Computed values

We ran PBE0-D3(BJ) on gaseous TaH2 and found that its dipole moment is 1.83 D, its HOMO energy is -5.29 eV, its computed HOMO-LUMO gap is 2.80 eV, its zero-point energy is 25.4 kJ/mol, its standard entropy at 298 K is 246 J/(mol K) and its harmonic wavenumber of the strongest infrared band is 1794 cm-1.